Calculations on PtYSi3 (space group I4mm) with r²SCAN yield an interband ε2 (0.5 eV) of 66, an interband ε2 (0.75 eV) of 27, an interband ε2 (1 eV) of 21, an interband ε2 (1.25 eV) of 22, an interband ε2 (1.5 eV) of 27 and an interband ε2 (2 eV) of 23.